compound & space group & system & theory & ΔM$_{tot}$ per vacancy [μB] \\
\hline
ScAlHf$_{2}$N$_{2}$ & P6$_{3}$/mmc, No. 194 & neutral point defect V$_\text{N}$ & r2SCAN meta-GGA & 0.00 \\
Sr9Bi2Te6 & C2/m & neutral Te vacancy & r²SCAN+rVV10 & 0.00 \\
Ba$_{3}$NiO$_{4}$ & R-3, No. 148 & neutral point defect V$_\text{Ni}$ & r²SCAN+U & 2 \\
Li$_{2}$SnV$_{2}$O$_{6}$ & Pnma, No. 62 & neutral point defect v$_\text{V}$ & r²SCAN+U & 3 \\
Fe$_{4}$Ni$_{5}$Pt$_{3}$ & Cmm2, No. 35 & neutral point defect V$_\text{Fe}$ & r2SCAN meta-GGA & -2.62 \\
RhZr$_{2}$Te$_{6}$ & R-3m, No. 166 & neutral point defect V$_\text{Zr}$ & r2SCAN meta-GGA & 0.00 \\
Cu$_{2}$Ga$_{2}$TeSe$_{3}$ & C2, No. 5 & neutral point defect V$_\text{Ga}$ & r2SCAN meta-GGA & 0.00 \\
BaSrAlTaO$_{6}$ & F-43m, No. 216 & neutral point defect V$_\text{O}$ & r2SCAN meta-GGA & 0.00 \\
Ti$_{6}$NiPd & Pm-3, No. 200 & neutral point defect V$_\text{Ni}$ & r2SCAN meta-GGA & 0.00 \\
LuHfN$_{2}$ & Fd-3m, No. 227 & neutral point defect V$_\text{N}$ & r2SCAN meta-GGA & 0.00 \\
Al$_{2}$VS$_{4}$ & P-3m1, No. 164 & neutral point defect v$_\text{V}$ & r²SCAN+rVV10 & 1.78 \\
AgInSi$_{2}$As$_{4}$ & I-4, No. 82 & neutral point defect V$_\text{Ag}$ & r²SCAN+rVV10 & 0.00 \\
ThNH & P4/nmm & neutral N vacancy & r2SCAN meta-GGA & 0.00 \\
MnRu2Ga3 & C2 & neutral Mn vacancy & r2SCAN meta-GGA & 3.9 \\
InSi2N3 & Cmc21 & neutral N vacancy & r2SCAN meta-GGA & 1 \\
Lu3HfV4O12 & P21/m & neutral O vacancy & r2SCAN meta-GGA & 0.00 \\
Y$_{2}$Os$_{3}$BeSi$_{4}$ & P-4m2, No. 115 & neutral point defect V$_\text{Y}$ & r2SCAN meta-GGA & 0.00 \\
MgCdSi$_{2}$P$_{4}$ & I-4, No. 82 & neutral point defect V$_\text{Cd}$ & r2SCAN meta-GGA & 2 \\
Pd$_{9}$Zn$_{3}$B & P2$_{1}$/c, No. 14 & neutral point defect V$_\text{Zn}$ & r2SCAN meta-GGA & 0.00 \\
CaPd$_{3}$Se$_{4}$ & Pm-3n, No. 223 & neutral point defect V$_\text{Se}$ & r2SCAN meta-GGA & 0.00 \\
Ta$_{4}$Ni$_{2}$Pt$_{3}$ & Cmmm, No. 65 & neutral point defect V$_\text{Ni}$ & r2SCAN meta-GGA & 0.00 \\
LiIn$_{2}$GaSb$_{2}$Te$_{2}$ & P-4m2, No. 115 & neutral point defect V$_\text{Li}$ & r²SCAN+rVV10 & 0.00 \\
LiAgIn$_{2}$Se$_{4}$ & P2/m, No. 10 & neutral point defect V$_\text{In}$ & r²SCAN+rVV10 & 0.00 \\
YMoS3 & P-31m & neutral Mo vacancy & r2SCAN meta-GGA & 0.00 \\